Simulation summary

DFT (r2SCAN) run on Gd2Si2O7 (No. 14) finished: ρ_calc = 6.14 g/cm^3, decomposition energy ΔE_d (compound minus competing phases) = 12 meV/atom, cohesive energy (E_coh) = 6.82 eV atom⁻¹ [measured: Gd2Si2O7 (phase not stated): density = 5.34 g/cm³]